DFT results

Within r²SCAN+rVV10, In3AsSe6 [P-1] is found to have a formation energy of -0.51 eV per atom.
Within r²SCAN, Na2LiTaNb2O6 [P-6m2] is found to have a formation energy of -2.49 eV per atom.
Within r²SCAN+U, Sr2W2O7 [C2/c, No. 15] is found to have a ρ of 7.30 g cm⁻³ and an energy relative to the most stable decomposition products of 79 meV/atom.
GdFeNi2Cu2 (041) [Cmmm, No. 65] was studied in r²SCAN, where its γ_surf equals 1.78 J m⁻².
LiLa2O2(AsO4) [P-1, No. 2] was studied in r²SCAN, where its calculated band gap Eg equals 4.20 eV.
Within r²SCAN+rVV10, Ta5AlSb2 (110) [I4/mcm, No. 140] is found to have a work function of 4.37 eV.
Within r²SCAN+rVV10, CrSiS3 [C2/m, No. 12] is found to have a max. atomic moment of 2.75 μB, a saturation magnetisation μ_0M_s of 0.00 T and an energy of the lowest non-ferromagnetic order relative to the ferromagnetic state of -36 meV per magnetic atom.
AlGe8P [Imm2, No. 44] was studied in B3LYP, where its total magnetic moment per atom equals 0.00 Bohr magnetons per atom.